Computed values

[HSE12s] VMoAs₄ (0 1 0) surface (Cm), 4.9-Å-thick slab: theoretical energy gap = 0.00 eV
[WC] VO (1 0 0) surface (P4/nmm), 7.0-Å-thick slab: electron work function = 3.40 eV
[HSE06] InAlB2N4 (Pm), neutral Al-on-In antisite, 32-atom cell, from the pure elements (remark: doubtful: it includes the strain energy of another functional's geometry): E_form = -4.01 eV
[HSE06] TaRu₃Al₂ (P4/mmm): electronic DOS in a window of about ±0.4 eV centered on the Fermi energy = 0.241 states/eV per atom
[SOGGA] HfZr3Se8 (R-3m), neutral Li interstitial, 24-atom cell, from the pure elements (remark: doubtful: it includes the strain energy of another functional's geometry): E_form = -1.84 eV
[optB88-vdW] La₄Ge₃ (I4̄3d), Si_Ge, 1 out of 12: electronic DOS in a window of about ±0.4 eV centered on the Fermi energy = 0.564 states/eV per atom
[HSE06] BaN₆ (P2₁/m), Ge_N (site 5 of 6), 1 out of 48: a-axis lattice constant = 5.493 angstrom, cell parameter along the b axis = 4.382 angstrom, c lattice constant = 9.918 angstrom, average nearest-neighbor distance at the 2-coordinate dopant site = 1.727 angstrom, atomic volume change ΔΩ/Ω_0 = 2.121 %
[HSE06] Y₃Ir₂Pd (Cmmm), neutral v_Ir, 24-atom cell, μ_i = μ_i(pure element) (remark: doubtful: it includes the strain energy of another functional's geometry): E_form = 1.45 eV
[HSE06+BSE] ScAgSe₂ (0 0 1) surface (P2₁2₁2₁), 6.5-Å-thick slab: E_b^exc of the direct-exciton ground state = 0.901 eV, spectral position of the lowest-energy bright exciton = 2.016 eV
[PBEsol] ZrScAl6 (Fm-3m): electronic DOS in a window of about ±0.4 eV centered on the Fermi energy = 0.343 states/eV per atom, energy of mixing ΔE_mix (reference states: ScAl₃ and ZrAl₃, both in space group Pm3̄m) = -8.686 meV atom⁻¹
[PBEsol] NaPrO₂ (I4₁/amd): average volume per atom = 14.8 Å³ per atom
[r²SCAN] Ta5Nb4 (Fmmm): average volume per atom = 18.0 Å³ per atom
[HISS] Ag₆Al (0001) surface (R3̄), 7.0-Å-thick slab: electron work function = 4.62 eV
[rVV10] MgNiO3 (R-3): theoretical smallest valence-to-conduction band gap at the same k-point = 1.349 eV
[PBEsol+DMFT] O1-NiO₂, Mg_Ni, 1 out of 9: maximum dynamically screened moment of a d shell in the paramagnetic state = 0.076 μ_B, largest instantaneous d-shell magnetic moment = 1.225 μ_B
[PBEsol] MnCu₂Ga (Fm3̄m), Cr_Mn, 1 out of 8: a-axis lattice constant = 5.845 angstrom, average nearest-neighbor distance at the 8-coordinate dopant site = 2.554 angstrom, atomic volume change ΔΩ/Ω_0 = 0.104 %
[PBEsol] Ti₂Nb₂GaC₃ (P6₃/mmc), Mn_Ti, 25% Mn substitution: electronic DOS in a window of about ±0.4 eV centered on the Fermi energy = 0.441 states/eV per atom, spin polarisation in the vicinity of the Fermi level = -8.97 %, total magnetization of the cell = 1.14 μ_B, largest atomic spin magnetic moment = 1.210 μ_B
[PBEsol+DMFT] Heusler TiCo2Al (Fm-3m), Re substituting for Al, 1 in 8: maximum dynamically screened moment of a d shell in the paramagnetic state = 0.600 μ_B, largest instantaneous d-shell magnetic moment = 1.589 μ_B
[r2SCAN+rVV10] eta-Ti₄Cu₂O, Cr_Ti (6-fold site), 1 out of 16: electronic DOS in a window of about ±0.4 eV centered on the Fermi energy = 0.737 states/eV per atom, spin polarisation in the vicinity of the Fermi level = -12.23 %, total magnetization of the cell = 9.485 μ_B, largest atomic spin magnetic moment = 2.792 μ_B
[PBEsol] Sr4HgPb2 (R-3m): G_Hill = 18.95 GPa, Hill-averaged Young's modulus = 46.40 GPa, elastic tensor component C11 = 54.17 GPa, elastic tensor component C12 = 15.95 GPa, elastic tensor component C13 = 14.98 GPa, elastic tensor component C33 = 52.50 GPa
[r2SCAN+SOC] TaNb7N4 (P3m1), neutral Nb-on-Ta antisite, 48-atom cell, from the pure elements (remark: doubtful: it includes the strain energy of another functional's geometry): E_form = -0.04 eV
[vdW-DF] Au₃In₄Sn₂ (1 0 0) surface (I4̄m2), 4.6-Å-thick slab: electron work function = 3.99 eV
[r²SCAN] Ti6InSb2 (P-62m), (10-10) surface, 12.5 Å film: electron work function = 3.95 eV
[r²SCAN] Ba₂Pt₄Ga₃Sb (C222) (remark: doubtful: the cell may not be fully relaxed): a-axis lattice constant = 6.512 angstrom, cell parameter along the b axis = 6.528 angstrom
[HSE06] Ca₃Pt₄Si₂ (C2/m): electronic DOS in a window of about ±0.4 eV centered on the Fermi energy = 0.384 states/eV per atom
[TASK] BaAg₂SiSe₂Te₂ (1 0 0) surface (C2), 14.7-Å-thick slab (remark: doubtful: the cells may differ in a second way, such as a distortion that only some of them made, so their differences needn't come from the stated change): conduction band minimum below the vacuum level = 3.09 eV
[r2SCAN+rVV10] Sc₂CS (112̄0) surface (P6₃/mmc), 3.4-Å-thick slab: surface energy per unit area = 1.54 J m-2
[BEEF-vdW] AgCu₂Ga₂ (P4/mbm), Zn_Cu, 1 out of 12: electronic DOS in a window of about ±0.4 eV centered on the Fermi energy = 0.226 states/eV per atom
[r²SCAN] ordered LaScHf₀.₅Zr₀.₅Pt₂ (C222): density = 10.23 g/cc, mean distance to the closest neighbouring atom = 2.837 angstrom, a-axis lattice constant = 6.475 angstrom, cell parameter along the b axis = 10.98 angstrom, c lattice constant = 6.477 angstrom, average distance between Hf and its 4 nearest neighbours = 2.677 angstrom
[r²SCAN] W₈Ge₂GaSi₁₃ (Imm2), two widely spaced dopants (remark: doubtful: the reference from which the result counts may be unsound): pair interaction energy (negative = attractive) = 0.284 eV
[r2SCAN+D3(BJ)] HfSeH₂ (R3̄m), two-dimensional crystal, 2-layer-thick film: conduction band minimum below the vacuum level = 4.72 eV
[PBEsol] β-Nb2C (P-31m), Sn substituting for Nb, 1 in 18 (remark: doubtful: the average over energy may be far from the value at the Fermi level itself, and can even change the other way): electronic DOS in a window of about ±0.4 eV centered on the Fermi energy = 0.476 states/eV per atom